compound  system  functional  remark  result
gaseous GeMe(OH)3  name: trihydroxy(methyl)germane  G0W0@ωB97X-D3(BJ)//ωB97X-D3(BJ)  not checked against measurements  IE of occupied level 9, numbered from the top with degenerate levels merged 23.3 eV; IE of occupied level 10, numbered from the top with degenerate levels merged 30.7 eV; IE of occupied level 11, numbered from the top with degenerate levels merged 31.5 eV
gaseous SiEtF  name: ethylfluorosilicon  G0W0@ωB97X-D3(BJ)//ωB97X-D3(BJ)  not checked against measurements  IE of occupied level 9, numbered from the top with degenerate levels merged 20.9 eV; IE of occupied level 10, numbered from the top with degenerate levels merged 24.5 eV; IE of occupied level 11, numbered from the top with degenerate levels merged 36.7 eV
gaseous CF3OCH3  name: methyl trifluoromethyl ether  G0W0@ωB97X-D3(BJ)//ωB97X-D3(BJ)  not checked against measurements  IE of occupied level 9, numbered from the top with degenerate levels merged 20.1 eV; IE of occupied level 10, numbered from the top with degenerate levels merged 20.8 eV; IE of occupied level 11, numbered from the top with degenerate levels merged 22.9 eV; IE of occupied level 12, numbered from the top with degenerate levels merged 25.1 eV; IE of occupied level 13, numbered from the top with degenerate levels merged 33.9 eV; IE of occupied level 14, numbered from the top with degenerate levels merged 38.5 eV